Compound & Space group & System & Theory & Remark & Result \\
\hline
MnPt₉Au₂ & P4/mmm, #123 & - & PBEsol & - & a 3.918 Å; lattice parameter c 11.84 Å; density 20.15 g/cc; average nearest-neighbour interatomic distance 2.744 Å; shortest Mn–X distance (X in the first shell) 2.718 Å; maximum first-shell Mn–neighbour separation r_max 2.770 Å \\
SrCuMnGe₂ & C2, #5 & - & PBEsol & not the ground state & density 6.429 g/cc; average nearest-neighbour interatomic distance 2.578 Å; a 5.837 Å; lattice parameter b 17.73 Å; lattice parameter c 6.009 Å; conventional unit-cell parameter β 118.9 deg \\
MgSn₂P₂ & R3̄m, #166 & - & PET-MAD-S 1.6 (machine-learned potential) & - & frequency of the lowest Γ-point optical mode (negative values denote imaginary frequencies) 68.31 cm-1 \\
Ti₃Cu₂In₃ & P6̄2m, #189 & +1.6% biaxial strain parallel to (0001), zero out-of-plane strain & rVV10 & - & magnetic moment per atom 0.06 μ_B/atom \\
AgAlTe₂ (silver aluminium telluride) & Amm2, #38 & - & r2SCAN-L & - & DOS within ~0.4 eV of EF 0.179 states/eV per atom \\
AlSCl & R3m, #160 & uniaxial [112̄0] strain of -0.8% & rev-vdW-DF2 & - & volume 23.0 Å3/atom \\
MgNi₂Al & Fm3̄m, #225 & - & HSE06 & - & DOS within ~0.2 eV of EF 0.422 states/eV per atom; avg. Fermi velocity vF 7.913 10⁵ m/s; GH 40.60 GPa; isotropic Young's modulus in the Voigt–Reuss–Hill (VRH) scheme 110.3 GPa; relative energy vs. the P4/mmm polymorph 32.31 meV atom⁻¹; ν_VRH 0.359 \\
LaAlSiO & P6₃mc, #186 & pressure: 7.5 GPa & HSE06 & - & theoretical band gap 0.96 eV \\